{"compound": "amorphous SiO2 with 4.1 OH per nm²", "system": "etch step (*O)2SiF2 + HF(g) + NH3(g) → (*O)SiF3 + *OH + NH3(g) (HF breaking the Si-O back bond, with NH3 as the proton's relay; once the site has reacted with 1 HF), at a site where one Si atom starts bonded to F at 1.57, F at 1.58, O at 1.59, O at 1.61 Å, 1.45 nm² cell", "method": "transition-state theory on r2SCAN+rVV10", "remark": "this method missed its lab check on barriers; a higher saddle may lie on the way; one patch of a glass that a learned potential made; one site of one small amorphous model; the products lie above the transition state; the surface is metastable, as it has a lower form", "log10 k (k in s⁻¹) at 25 °C, starting from the adsorbed state": 2.7, "log10 k (k in s⁻¹) at 250 °C, starting from the adsorbed state": 6.8, "log10 k (k in s⁻¹) at 600 °C, starting from the adsorbed state": 9.0}